[r2SCAN] amorphous InGaZnO4 cooled from the melt at 3 K/ps, In atom (bonded to 6 O; 3.43 Å from the defect) at an O vacancy holding two H (charge 0; as two H on metals; the missing O was bonded to 3 Ga; nearest metals Ga at 1.6 Å, Ga at 2.1 Å, Ga at 2.8 Å, Ga at 2.9 Å and Zn at 3.3 Å) (remark: such values missed their lab check, which had only other elements; a learned potential made the glass; includes a lasting rearrangement of the glass): quadrupole coupling constant C_Q of ¹¹⁵In = -157 MHz, EFG tensor asymmetry = 0.67